Simulation summary

r2SCAN+rVV10 run on SiH2(NEt2)2 adsorbed on TiN(111), with a full layer of O in the places of the next N, coverage 0.68 per nm², reacted: its Si on 1 O, rearranged, and in the adsorbate 1 Si-H bond opened and 1 N-H bond formed (remark: not checked against measurements; an idealized termination; other products may be lower) finished: adsorption energy of the reacted state relative to the gas-phase molecule (negative if exothermic) = -2.49 eV
ωB97M-V//r2SCAN+rVV10 run on HCOOH adsorption on Si(100)-2×1 with a single H on each atom of every dimer, coverage 0.85 per nm², reacted: CH3O2 (with H from the surface, on Si) (remark: not checked against measurements; other products may be lower) finished: adsorption energy of the reacted state relative to the gas-phase molecule (negative if exothermic) = -1.18 eV
r2SCAN+rVV10 run on SiH3Cl adsorbed on hydroxylated monoclinic HfO2(-111) with 2.3 × 10¹⁴ terminal and 2.3 × 10¹⁴ bridging OH per cm², coverage 0.76 per nm², reacted: split into SiH3 (on Hf and O) and Cl (on Hf), 1 Si-Cl bond opened (remark: not checked against measurements; other products may be lower) finished: adsorption energy of the reacted state relative to the gas-phase molecule (negative if exothermic) = -1.84 eV
HSE06-D3//r2SCAN+rVV10 run on trifluoroacetylacetone (enol) adsorbed on α-cristobalite SiO2(101) with 2.4 OSiMe3 and 2.4 OH per nm², coverage 0.61 per nm², reacted: C6H8O2F3 (with CH3 from the surface, on Si), 1 O-H bond opened and 1 O-H bond formed (remark: not checked against measurements; one of several forms of this termination; other products may be lower) finished: adsorption energy of the reacted state relative to the gas-phase molecule (negative if exothermic) = -1.50 eV
r2SCAN+rVV10 run on SiH2Cl2 adsorbed on the clean GaAs(110) surface, coverage 0.74 per nm², reacted: split into SiH2Cl (on As) and Cl (on Ga), 1 Si-Cl bond opened (remark: this method missed its lab check; other products may be lower) finished: adsorption energy of the reacted state relative to the gas-phase molecule (negative if exothermic) = -1.13 eV
rev-vdW-DF2//r2SCAN+rVV10 run on SiI4 adsorbed on bare Ge(100), with buckled dimers (p(2×2)), coverage 0.78 per nm², reacted: split into SiI2 (on Ge) and 2 × I (on Ge), 2 I-Si bonds opened (remark: the same calculation in r2SCAN+rVV10 missed its lab check; other products may be lower) finished: adsorption energy of the reacted state relative to the gas-phase molecule (negative if exothermic) = -2.66 eV
RPBE-D3//r2SCAN+rVV10 run on Cl2/monoclinic ZrO2(-111) adsorption system, bare surface, coverage 0.75 per nm², reacted: split into Cl (on O) and Cl (on Zr), 1 Cl-Cl bond opened (remark: not checked against measurements; other products may be lower) finished: adsorption energy of the reacted state relative to the gas-phase molecule (negative if exothermic) = -0.98 eV
r2SCAN+rVV10 run on HCl on the bare (111) surface of bixbyite Y2O3, coverage 0.52 per nm², reacted: split into Cl (on Y) and H (on O), 1 Cl-H bond opened (remark: not checked against measurements; other products may be lower) finished: adsorption energy of the reacted state relative to the gas-phase molecule (negative if exothermic) = -3.52 eV